Computed values

AlAs (F-43m), substitutional Si on the As site at the Al-core 30° Shockley partial, Burgers vector 1/6⟨112⟩, line along ⟨110⟩, glide plane (111), core structure: glide set, with its core atoms paired along the line, one defect per 16.1 Å of line | r²SCAN (remark: not checked against measurements) | transition level above the bulk valence band (0/-1, in the bulk) 0.19 eV
thermal ALD of CoSi₂ on Co/Si-terminated CoSi₂(110) using Co(acac)3 followed by Si₂H₆, doses: 10 Pa for 2 s then 100 Pa for 10 s, with 5 s purges, acac: acetylacetonate | a mean-field microkinetic model on r²SCAN+rVV10//rev-vdW-DF2 (worse than guessing on published processes) (remark: this model missed its lab check; the model has no sink for the precursor's carbon, so any that stays limits growth; no growth of CoSi2, with solid SiC favoured; that may be false, as this functional puts deposition too far uphill) | net Co growth per cycle (100 °C) 0.00 atoms/nm² | net Si growth per cycle (100 °C) 0.00 atoms/nm² | net Co growth per cycle (300 °C) 0.00 atoms/nm² | net Si growth per cycle (300 °C) 0.00 atoms/nm²
step Si₃H₈* + Br* → SiH₃SiH₂SiH₂* + HBr* on Si-terminated NbSi₂(10-12) at a pre-existing Br coverage of 6.5 per nm², 1.53 nm² surface supercell | rev-vdW-DF2 (remark: this method missed its lab check on clean surfaces' barriers; the surface itself rearranges; the layer rearranges into a higher form than its reference, and a lower one may exist; only an estimate, as no saddle converged; it binds differently on the clean surface; the clean surface's value is doubtful) | energy of the transition state less that on the clean surface, both relative to the gas 2.52 eV
ordered Hf₀.₅Zr₀.₅O₂ (Pc), O vacancy next to Hf-site Mg (V(O)–Mg(Hf)), O position, neighbour shell 2 Hf + 1 Zr averaging 2.11 Å, spin moment 1 μB at q = +1, 0 μB at q = 0 | HSE (remark: one charge is never the lowest (negative U); such energies were too low in their lab check) | vertical emission energy if radiative (electron capture at charge +1) 3.48 eV
near-surface diffusion of F deeper into Ni/Si-terminated NiSi(111), axis convention b < a < c, the least-bound F of an adlayer with θ(F) = 5.2 nm⁻² (4 per cell), other F atoms remaining on the surface, hop from the preferred adsorption site to the preferred site 0–2.15 Å deep | rev-vdW-DF2 (remark: not checked against measurements; a whole plane shifted sideways, so it may depend on the slab's size; the saddle leads to a state with another adatom moved) | overall barrier (without zero-point energy) 4.14 eV | zero-point correction to the barrier -0.01 eV
5-atom W nucleus on low-cristobalite SiO₂(101) carrying 4.9 Si-H surface species per nm², most stable cluster geometry obtained, surface reaction not included | r²SCAN+rVV10 (remark: this method missed its lab check; rests on an intact structure that is metastable against reacting with the surface) | binding energy per atom against isolated adatoms (positive if bound) 3.76 eV | energy to detach one atom as an isolated adatom 5.90 eV | energy per atom relative to the bulk metal 4.17 eV | binding energy per atom against free atoms (positive if bound) 4.18 eV | energy to split into adsorbed clusters of 3 and 2 atoms 7.15 eV
zinc-blende ZnS (F-43m), Zn-site Au (Au(Zn)), optimal growth conditions for doping, Au at -0.26 eV and Zn at -1.97 eV on a chemical-potential scale where the pure elements are 0 | r²SCAN with HSE06 band edges + a polaron self-interaction correction (remark: not checked against measurements) | formation energy with Fermi level at valence band top (charge 0) 1.36 eV
WSi₂, [3-31] step on the (110) surface, C11b, unreconstructed, monolayer-high step from a (5 4 -3) stepped surface, terraces 10.2 Å across | r²SCAN+rVV10 on rescaled PBEsol geometries (remark: this method missed its lab check) | step formation energy per period 1056 meV | step formation energy per length 134.6 meV/Å
hydroxyl-covered (0001) face of alpha-Al₂O₃ with 15.3 bridged OH groups/nm², band of the skeletal bend at CH bonded to two C (mixed with the C-C stretch of CH bonded to two C; bend of CH bonded to two C; the highest in wavenumber of 4 such; one mode per cell) at the reacting site after the step O-H* + SiPh(OMe)3 → O-SiPh(OMe)2* + MeOH, 1.4 nm² supercell | rev-vdW-DF2 (remark: such values missed their lab check in r2SCAN+rVV10; the product may have lower forms) | harmonic wavenumber 1026 cm-1
Cu (fcc) sigma-9 (114)[1-10] symmetric tilt boundary containing In, solute on the Cu site 0.6 Å away from the interface plane, boundary area of 1.08 nm² per solute atom | r²SCAN (remark: this method missed its lab check) | segregation energy from a substitutional site in bulk Cu (negative if bound) 0.00 eV
Mo₃Al (Pm-3n), Mo-site Ru (Ru(Mo)) | r²SCAN (remark: not checked against measurements) | solution energy (against bulk Ru and bulk Mo) 0.14 eV
NH₂/NH-terminated β-Si₃N₄(0001) (6.0 NH₂ nm⁻², 6.0 NH nm⁻²), band of the N-H stretch of hydrogen-bonded NH2 bonded to Si (the higher in wavenumber of 2 such; one mode per cell) at the reacting site after the step N-Hf(NH2)(NMe2)2* + NH3 → N-Hf(NH2)2(NMe2)* + HNMe2 (earlier: Hf(NMe2)4 binds at N-H and loses NMe2 as HNMe2, then NH3 replaces the grafted group's NMe2 with NH2, releasing HNMe2), 1.5 nm² supercell | r²SCAN+rVV10 (remark: not checked against measurements; the product may have lower forms) | infrared intensity (per cell, field normal to the surface) 14 km/mol
F-terminated amorphous HfO₂ (6.7 F nm⁻²), C atom (bonded to 3 H and O) of intact adsorbed MeOH, surface coverage 0.84 nm⁻² | HSE06 ΔSCF on r²SCAN+rVV10 geometries (remark: its lab check passed, but had no case like this; one small patch, and a learned potential made the glass; the surface is metastable, as it has a lower form; a bond of the surface opens) | core-level C 1s binding energy (from the vacuum level of the adsorbate-free surface, calibrated to one measured line) 292.73 eV
gaseous ZnCl(OtBu), name: (tert-butoxo)chlorozinc | binary-encounter-Bethe (BEB) theory on G0W0 levels//ωB97X-D3(BJ) (remark: not checked against measurements) | total electron-impact ionization cross section at 100 eV 18.7 Å² | total electron-impact ionization cross section at 200 eV 15.5 Å² | total electron-impact ionization cross section at 500 eV 9.52 Å² | total electron-impact ionization cross section at 1000 eV 5.93 Å²
polar orthorhombic (Pca21) Hf0.75Zr0.25O2 with Ca on 3.12% of the cation sites and compensating vacancies on 1.56% of the O sites, stress-free, one quasi-random Hf23Zr8CaO63 cell, uniform polarization reversal with the polar and spacer layers swapping roles | GGA-PBEsol (remark: not checked against measurements) | energy of the reversed state relative to the start, with the dopants left in place 18.7 meV per formula unit | spontaneous polarization (half the charge switched along c) 50.0 μC/cm²
AlN, Al vacancy next to Al-site Hf (V(Al)–Hf(Al)), charge -1, spin 1/2, about C1 symmetry, nucleus: Hf with 5 N at 1.93 to 2.54 Å, part of the defect, 4.3 Å from the atom with the most spin | r²SCAN on HSE06 geometries (remark: the isotropic part lacks core polarization) | isotropic ¹⁷⁷Hf hyperfine coupling a -0.27 MHz | axial ¹⁷⁷Hf hyperfine coupling b (A∥ = a + 2b) 0.14 MHz